Simulation summary

Zn-substituted polar orthorhombic Hf0.5Zr0.5O2 with Zn on 3.12% of cation sites and 1.56% of the O sites vacant to compensate it (stress-free, one Zr16Hf15ZnO63 SQS, monodomain, 1 = long axis, 3 = polarization direction with fluorite as the nonpolar reference) was studied in HSE (remark: not checked against measurements), where its elastic tensor component C44 equals 86 GPa, its elastic tensor component C55 equals 78 GPa and its elastic tensor component C66 equals 117 GPa. Dy-substituted polar orthorhombic ZrO2 with Dy on 12.5% of cation sites and 3.12% of the O sites vacant to compensate it (stress-free, one Zr28Dy4O62 SQS, monodomain, 1 = long axis, 3 = polarization direction with fluorite as the nonpolar reference) was studied in DFT-LDA (remark: not checked against measurements; a more distorted form of the stress-free polar phase is lower), where its elastic tensor component C44 equals 67 GPa, its elastic tensor component C55 equals 68 GPa and its elastic tensor component C66 equals 100 GPa. Within r2SCAN+rVV10, Sc-substituted polar orthorhombic HfO2 with Sc on 12.5% of cation sites and 3.12% of the O sites vacant to compensate it ((111) layer strained biaxially by -2%, random alloy modelled by a single Hf28Sc4O62 SQS, no domain walls, long axis as 1 and polarization direction as 3, fluorite taken as the nonpolar reference) (remark: not checked against measurements) is found to have an elastic tensor component C44 of 83 GPa, an elastic tensor component C55 of 67 GPa and an elastic tensor component C66 of 111 GPa. Within GGA-PBEsol, Ge-substituted Pca2₁ Hf0.5Zr0.5O2, 9.38% of cation sites (stress-free, one Zr15Hf14Ge3O64 SQS, monodomain, 1 = long axis, 3 = polarization direction with fluorite as the nonpolar reference) (remark: not checked against measurements) is found to have an elastic tensor component C44 of 74 GPa, an elastic tensor component C55 of 51 GPa and an elastic tensor component C66 of 98 GPa. polar orthorhombic (Pca21) ZrO2 with Ca on 3.12% of the cation sites and compensating vacancies on 1.56% of the O sites ((001) film at -2% biaxial strain, one quasi-random Zr31CaO63 cell, single domain, axis 1 the long one and 3 along the polarization as counted from fluorite) was studied in DFT-LDA (remark: not checked against measurements), where its elastic tensor component C44 equals 83 GPa, its elastic tensor component C55 equals 91 GPa and its elastic tensor component C66 equals 131 GPa. Within r2SCAN+rVV10, Nd-substituted polar orthorhombic ZrO2 with Nd on 6.25% of cation sites and 1.56% of the O sites vacant to compensate it ((111) layer strained biaxially by 0%, random alloy modelled by a single Zr30Nd2O63 SQS, no domain walls, long axis as 1 and polarization direction as 3, fluorite taken as the nonpolar reference) (remark: not checked against measurements) is found to have an elastic tensor component C44 of 81 GPa, an elastic tensor component C55 of 76 GPa and an elastic tensor component C66 of 108 GPa. polar orthorhombic (Pca21) HfO2 with Er on 6.25% of the cation sites and compensating vacancies on 1.56% of the O sites ((111) film at 0% biaxial strain, one quasi-random Hf30Er2O63 cell, single domain, axis 1 the long one and 3 along the polarization as counted from fluorite) was studied in GGA-PBEsol (remark: not checked against measurements), where its elastic tensor component C44 equals 85 GPa, its elastic tensor component C55 equals 81 GPa and its elastic tensor component C66 equals 118 GPa. polar Pca21 HfO2 containing 6.25 Y atoms per 100 cation sites and 1.56 compensating vacancies per 100 O sites (dopants successively filling adjacent cation sheets normal to [001]) (unstressed Hf30Y2O63 supercell, single-domain, long axis labelled 1, positive 3 along the polarization relative to the fluorite parent phase) was studied in HSE (remark: not checked against measurements), where its elastic tensor component C44 equals 92 GPa, its elastic tensor component C55 equals 82 GPa and its elastic tensor component C66 equals 123 GPa. polar orthorhombic (Pca21) HfO2 with Sn on 18.8% of the cation sites (stress-free, one quasi-random Hf26Sn6O64 cell, single domain, axis 1 the long one and 3 along the polarization as counted from fluorite) was studied in HSE (remark: not checked against measurements), where its elastic tensor component C44 equals 94 GPa, its elastic tensor component C55 equals 43 GPa and its elastic tensor component C66 equals 111 GPa. Lu-substituted polar orthorhombic Hf0.5Zr0.5O2 with Lu on 12.5% of cation sites and 3.12% of the O sites vacant to compensate it (stress-free, one Hf14Zr14Lu4O62 SQS, monodomain, 1 = long axis, 3 = polarization direction with fluorite as the nonpolar reference) was studied in r²SCAN (remark: not checked against measurements), where its elastic tensor component C44 equals 74 GPa, its elastic tensor component C55 equals 59 GPa and its elastic tensor component C66 equals 97 GPa. Gd-substituted polar orthorhombic Hf0.5Zr0.5O2 with Gd on 6.25% of cation sites and 1.56% of the O sites vacant to compensate it ((001) layer strained biaxially by -3%, random alloy modelled by a single Hf15Zr15Gd2O63 SQS, no domain walls, long axis as 1 and polarization direction as 3, fluorite taken as the nonpolar reference) was studied in GGA-PBEsol (remark: not checked against measurements), where its elastic tensor component C44 equals 84 GPa, its elastic tensor component C55 equals 88 GPa and its elastic tensor component C66 equals 133 GPa. Within DFT-LDA, Y-substituted polar orthorhombic ZrO2 with Y on 6.25% of cation sites and 1.56% of the O sites vacant to compensate it ((001) layer strained biaxially by +2%, random alloy modelled by a single Zr30Y2O63 SQS, no domain walls, long axis as 1 and polarization direction as 3, fluorite taken as the nonpolar reference) (remark: not checked against measurements) is found to have an elastic tensor component C44 of 78 GPa, an elastic tensor component C55 of 69 GPa and an elastic tensor component C66 of 98 GPa. Within GGA-PBEsol, La/F co-substituted polar orthorhombic Hf0.5Zr0.5O2, La at 3.12% of the cation sublattice and F at 1.56% of the anion sublattice (stress-free, one Zr16Hf15LaO63F SQS, monodomain, 1 = long axis, 3 = polarization direction with fluorite as the nonpolar reference) (remark: not checked against measurements) is found to have an elastic tensor component C44 of 84 GPa, an elastic tensor component C55 of 83 GPa and an elastic tensor component C66 of 119 GPa. Within DFT-LDA, polar orthorhombic (Pca21) ZrO2 with Be on 3.12% of the cation sites and compensating vacancies on 1.56% of the O sites ((111) film at 0% biaxial strain, one quasi-random Zr31BeO63 cell, single domain, axis 1 the long one and 3 along the polarization as counted from fluorite) (remark: not checked against measurements) is found to have an elastic tensor component C44 of 76 GPa, an elastic tensor component C55 of 62 GPa and an elastic tensor component C66 of 116 GPa. cation-codoped polar orthorhombic HfO2 containing Y (6.25% of cation sites) and Nb (6.25% of cation sites) (stress-free, one Hf28Y2Nb2O64 SQS, monodomain, 1 = long axis, 3 = polarization direction with fluorite as the nonpolar reference) was studied in GGA-PBEsol (remark: not checked against measurements), where its elastic tensor component C44 equals 87 GPa, its elastic tensor component C55 equals 88 GPa and its elastic tensor component C66 equals 128 GPa. Within r2SCAN+rVV10, Ti-substituted Pca2₁ ZrO2, 6.25% of cation sites ((111) layer strained biaxially by -3%, random alloy modelled by a single Zr30Ti2O64 SQS, no domain walls, long axis as 1 and polarization direction as 3, fluorite taken as the nonpolar reference) (remark: not checked against measurements) is found to have an elastic tensor component C44 of 89 GPa, an elastic tensor component C55 of 101 GPa and an elastic tensor component C66 of 138 GPa. ZrO2 in the polar orthorhombic Pca2_1 phase ((101) thin film under +2% epitaxial strain, equal biaxial, single-domain, Cartesian 1 along the longest lattice vector, 3 along +P with fluorite as the zero of polarization) was studied in r²SCAN (remark: not checked against measurements), where its elastic tensor component C44 equals 77 GPa, its elastic tensor component C55 equals 59 GPa and its elastic tensor component C66 equals 100 GPa. Zn-substituted polar orthorhombic Hf0.5Zr0.5O2 with Zn on 3.12% of cation sites and 1.56% of the O sites vacant to compensate it ((111) layer strained biaxially by -2%, random alloy modelled by a single Zr16Hf15ZnO63 SQS, no domain walls, long axis as 1 and polarization direction as 3, fluorite taken as the nonpolar reference) was studied in r2SCAN+rVV10 (remark: not checked against measurements), where its elastic tensor component C44 equals 88 GPa, its elastic tensor component C55 equals 92 GPa and its elastic tensor component C66 equals 128 GPa. Mo-substituted orthorhombic Pca2_1 HfO2 (Mo on 12.5% of cation sites) compensated by vacancies on 6.25% of cation sites (stress-free, one Hf26Mo4O64 SQS, monodomain, 1 = long axis, 3 = polarization direction with fluorite as the nonpolar reference) was studied in GGA-PBEsol (remark: not checked against measurements), where its elastic tensor component C44 equals 64 GPa, its elastic tensor component C55 equals 45 GPa and its elastic tensor component C66 equals 90 GPa. polar orthorhombic (Pca21) Hf0.5Zr0.5O2 with Eu on 18.8% of the cation sites and compensating vacancies on 4.69% of the O sites (stress-free, one quasi-random Hf13Zr13Eu6O61 cell, single domain, axis 1 the long one and 3 along the polarization as counted from fluorite) was studied in GGA-PBEsol (remark: not checked against measurements; the polar phase is strongly distorted; a more distorted form of the stress-free polar phase is lower), where its elastic tensor component C44 equals 57 GPa, its elastic tensor component C55 equals 62 GPa and its elastic tensor component C66 equals 76 GPa. Within HSE, polar orthorhombic (space group No. 29) Hf0.5Zr0.5O2 with Al on 6.25% of cation sites, compensating V_O on 1.56% and uncompensated V_O on 1.56% of O sites (stress-free, one Hf15Zr15Al2O62 SQS, monodomain, 1 = long axis, 3 = polarization direction with fluorite as the nonpolar reference) (remark: not checked against measurements) is found to have an elastic tensor component C44 of 77 GPa, an elastic tensor component C55 of 58 GPa and an elastic tensor component C66 of 103 GPa. Within GGA-PBEsol, Hf0.5Zr0.5O2 (polar orthorhombic, Pca2_1) co-doped with La on 6.25% and Si on 3.12% of cation sites, with charge-compensating vacancies on 1.56% of the O sublattice (stress-free, one Zr15Hf14La2SiO63 SQS, monodomain, 1 = long axis, 3 = polarization direction with fluorite as the nonpolar reference) (remark: not checked against measurements) is found to have an elastic tensor component C44 of 73 GPa, an elastic tensor component C55 of 64 GPa and an elastic tensor component C66 of 99 GPa. Within r²SCAN, polar orthorhombic ZrO2 (S.G. 29, Pca21), 3.12% O site vacancies, uncompensated ((001) layer strained 0% along both in-plane axes, Zr32O62 cell, single ferroelectric domain, long axis labeled 1, polarized along axis 3 relative to the fluorite structure) (remark: not checked against measurements) is found to have an elastic tensor component C44 of 85 GPa, an elastic tensor component C55 of 84 GPa and an elastic tensor component C66 of 122 GPa. cation-codoped polar orthorhombic Hf0.5Zr0.5O2 containing Ga (12.5% of cation sites) and Nb (12.5% of cation sites) (stress-free, one Hf12Zr12Ga4Nb4O64 SQS, monodomain, 1 = long axis, 3 = polarization direction with fluorite as the nonpolar reference) was studied in DFT-LDA (remark: not checked against measurements), where its elastic tensor component C44 equals 73 GPa, its elastic tensor component C55 equals 73 GPa and its elastic tensor component C66 equals 109 GPa. polar orthorhombic (Pca21) ZrO2 with Ce on 9.38% of the cation sites (stress-free, one quasi-random Zr29Ce3O64 cell, single domain, axis 1 the long one and 3 along the polarization as counted from fluorite) was studied in r²SCAN (remark: not checked against measurements), where its elastic tensor component C44 equals 81 GPa, its elastic tensor component C55 equals 75 GPa and its elastic tensor component C66 equals 109 GPa. Within DFT-LDA, ZrO2 (polar orthorhombic, Pca2_1) co-doped with Al on 3.12% and Ga on 3.12% of cation sites, with charge-compensating vacancies on 1.56% of the O sublattice (stress-free, one Zr30AlGaO63 SQS, monodomain, 1 = long axis, 3 = polarization direction with fluorite as the nonpolar reference) (remark: not checked against measurements) is found to have an elastic tensor component C44 of 63 GPa, an elastic tensor component C55 of 55 GPa and an elastic tensor component C66 of 101 GPa.